Simulation summary

Compound, Space group, System, Method, Remark, Energy of formation [eV]
Rb₂KCu₃As₂, R-3m, "V_Rb×, 32 atoms per supercell, pure elements as reference", r²SCAN+SOC, -, 1.43
Ba₂Zn₃Ga₄Sn, P-4m2, "Baᵢ×, 30 atoms per supercell, pure elements as reference", r2SCAN meta-GGA, -, 2.62
Hf₂Ti₃Rh, R-3m, "V_Hf×, 24 atoms per supercell, pure elements as reference", GAM, doubtful: it includes the strain energy of another functional's geometry, 5.41
IrRh₂Al₈, P1, "Nᵢ×, 33 atoms per supercell, pure elements as reference", r²SCAN+SOC, doubtful: it includes the strain energy of another functional's geometry, -0.07
Hf₂Pd₉Sn, P4/mmm, "Hf_Pd× (site 4 of 4), 24 atoms per supercell, pure elements as reference", DFT (PBEsol), -, 1.16
SnPt₂S₂Se₄, C2/m, "Pt_S×, 27 atoms per supercell, pure elements as reference", DFT-LDA, doubtful: it includes the strain energy of another functional's geometry, 1.82
Hf₆Ir₅Rh, P-1, "Ir_Hf× (site 1 of 3), 24 atoms per supercell, pure elements as reference", AM05, doubtful: it includes the strain energy of another functional's geometry, 3.10
Nb₂RuSi₂, C2/m, "V_Si×, 30 atoms per supercell, pure elements as reference", r2SCAN meta-GGA, -, 3.70
Zn8S3Se3Te2, P3m1, "neutral S vacancy (site 2 of 3), 48-atom cell, from the pure elements", HSE06 hybrid DFT, doubtful: it includes the strain energy of another functional's geometry, 3.96
Ga₃Al₄N₇, C2/m, "V_Al× (site 1 of 2), 42 atoms per supercell, pure elements as reference", r2SCAN meta-GGA, -, 7.64
InAl4AsSb4, R3m, "neutral Sb vacancy (site 2 of 4), 70-atom cell, from the pure elements", DFT (PBEsol), doubtful, 2.51
Cs₃RbCd₂Pb₂, Pm, "Pb_Cd×, 32 atoms per supercell, pure elements as reference", DFT (PBEsol), -, 0.31